Simulation summary

According to DFT-LDA, Ga2AlPS3 (Cm) (remark: doubtful) has a hole mass (harmonic mean over directions) of 0.801 m_e.

According to GGA-PBEsol, La4Y4SnGe3S2 (Amm2) has a formation energy of -1.0 eV/atom.

At the GGA-PBEsol level, CaAu2 (P6/mmm) shows a density of states within about 0.2 eV of the Fermi level of 0.296 states/eV per atom, a shear modulus (Hill average) of 19.02 GPa, a Young's modulus (Hill average) of 52.34 GPa, an elastic constant C11 of 143.6 GPa, an elastic constant C12 of 119.1 GPa and an elastic constant C13 of 40.31 GPa.

At the r²SCAN+D4 level, silver(II) hexafluoroantimonate (P-1) shows a calculated band gap of 0.0 eV.

According to r²SCAN, Cu4InGaAl2S8 (Amm2) (uniaxial [100] strain of -2%) has a volume of 19 Å³/atom.

At the revPBE0 level, BiInF6 (R-3) shows a calculated band gap of 6.6 eV.

According to HSE, Ba3CdO4 (Amm2) has an onset of strong absorption (10 per μm) of 3.547 eV, a reflectance at 589 nm of 12.37 %, a refractive index at 589 nm of 2.085, an extinction coefficient at 589 nm of 0.021, a refractive index at 193 nm of 2.073 and an extinction coefficient at 193 nm of 0.295.

At the GGA-PBEsol level, Ta3Mn8Hg (P3m1) shows a formation energy of -0.1 eV/atom.

At the GGA-PBEsol level, Mn3Se4 (P6_3/m) shows a density of states within about 0.4 eV of the Fermi level of 0.715 states/eV per atom, a spin polarisation near the Fermi level of -10.49 % and a largest spin moment on one atom of 2.795 μB.

At the HISS level, silicon diselenide (C222_1) shows a calculated smallest direct gap of 3.314 eV and a hole mass (harmonic mean over directions) of 2.599 m_e.

According to B1WC, Rn (Im-3m) (P = 1.5 GPa) has a calculated smallest direct gap of 5.718 eV.

At the PET-OMat-S (machine-learned potential) level, TiCo5 (F-43m) shows a formation energy of -0.1 eV/atom.